Crystal, Method, h_Si above the clean-surface top atomic plane [Å], Δr(Si) relative to the lattice site [Å], Closest silicon–rhodium contact distance [Å], net charge on silicon (Bader partitioning) [e], Maximum atomic displacement d_max in the host [Å]
Rh(100) slab with a single Si-for-Rh substitution at 3.7 Å depth, rev-vdW-DF2, -3.76, 0.02, 2.67, 0.63, 0.04